{"formula": "Rb₂ScSbS₄", "sg": "P2/m, no. 10", "xc": "DFT (r2SCAN)", "crystal density [g/cm3]": 3.722, "mean distance to the closest neighbouring atom [Å]": 2.821, "lattice constant a [Å]": 6.932, "unit cell dimension b [Å]": 3.951, "lattice constant c [Å]": 7.910, "angle between the a and c axes of the conventional cell [°]": 106.4}
{"formula": "ordered Mg₀.₆Hg₀.₄S₀.₈Te₀.₂", "sg": "Imm2, no. 44", "xc": "hybrid DFT (HSE06)", "crystal density [g/cm3]": 4.715, "mean distance to the closest neighbouring atom [Å]": 2.517, "lattice constant a [Å]": 4.214, "unit cell dimension b [Å]": 4.218, "lattice constant c [Å]": 28.93, "average of the 4 shortest interatomic distances from the Mg site [Å]": 2.516}
{"formula": "Nb₃Co₃Ge₂Si", "sg": "P6̄2m, no. 189", "xc": "DFT (PBEsol)", "crystal density [g/cm3]": 8.579, "mean distance to the closest neighbouring atom [Å]": 2.438, "lattice constant a [Å]": 6.191, "lattice constant c [Å]": 3.666, "average of the 12 shortest interatomic distances from the Co site [Å]": 2.653}
{"formula": "In₃SiCP₂N", "sg": "Pm, no. 6", "xc": "DFT (r2SCAN)", "crystal density [g/cm3]": 5.213, "mean distance to the closest neighbouring atom [Å]": 2.154, "lattice constant a [Å]": 6.233, "unit cell dimension b [Å]": 3.585, "lattice constant c [Å]": 6.564, "angle between the a and c axes of the conventional cell [°]": 90.73}
{"formula": "V₃Fe₂Co₃", "sg": "Pm, no. 6", "xc": "DFT (PBEsol)", "remark": "doubtful", "crystal density [g/cm3]": 8.249, "mean distance to the closest neighbouring atom [Å]": 2.370, "lattice constant a [Å]": 2.469, "unit cell dimension b [Å]": 4.012, "lattice constant c [Å]": 9.006, "angle between the a and c axes of the conventional cell [°]": 95.28}
{"formula": "Nb₂TiTa₂C₅", "sg": "R3m, no. 160", "xc": "DFT (PBEsol)", "crystal density [g/cm3]": 10.09, "mean distance to the closest neighbouring atom [Å]": 2.202, "lattice constant a [Å]": 3.128, "lattice constant c [Å]": 38.20, "average of the 6 shortest interatomic distances from the Nb site [Å]": 2.224}
{"formula": "Sc₂Au₄Cd₃", "sg": "P3̄m1, no. 164", "xc": "DFT (r2SCAN)", "crystal density [g/cm3]": 11.68, "mean distance to the closest neighbouring atom [Å]": 2.857, "lattice constant a [Å]": 4.720, "lattice constant c [Å]": 8.948, "average of the 14 shortest interatomic distances from the Sc site [Å]": 3.110}
{"formula": "NaCaAs", "sg": "F-43m", "xc": "hybrid DFT (HSE06)", "crystal density [g/cm3]": 2.752, "mean distance to the closest neighbouring atom [Å]": 3.002, "lattice constant a [Å]": 6.932, "average of the 8 shortest interatomic distances from the As site [Å]": 3.002}
{"formula": "Y₃ScIn₄", "sg": "Im3̄m, no. 229", "xc": "DFT (r2SCAN)", "crystal density [g/cm3]": 6.267, "mean distance to the closest neighbouring atom [Å]": 3.213, "lattice constant a [Å]": 7.420, "average of the 8 shortest interatomic distances from the In site [Å]": 3.213}
{"formula": "GaAl₂N₃", "sg": "P3m1, no. 156", "xc": "DFT (PBEsol)", "crystal density [g/cm3]": 4.256, "mean distance to the closest neighbouring atom [Å]": 1.901, "lattice constant a [Å]": 3.124, "lattice constant c [Å]": 7.650, "average of the 4 shortest interatomic distances from the N site [Å]": 1.913}
{"formula": "Eu₂CuAu₃Si₄", "sg": "C222, no. 21", "xc": "DFT (PBEsol)", "crystal density [g/cm3]": 9.919, "mean distance to the closest neighbouring atom [Å]": 2.565, "lattice constant a [Å]": 5.964, "unit cell dimension b [Å]": 10.11, "lattice constant c [Å]": 5.946, "average of the 5 shortest interatomic distances from the Si site [Å]": 2.473}
{"formula": "FeTeBr", "sg": "R3m, no. 160", "xc": "rVV10", "remark": "not the ground state", "crystal density [g/cm3]": 5.937, "mean distance to the closest neighbouring atom [Å]": 2.580, "lattice constant a [Å]": 3.696, "lattice constant c [Å]": 18.68, "average of the 6 shortest interatomic distances from the Fe site [Å]": 2.587}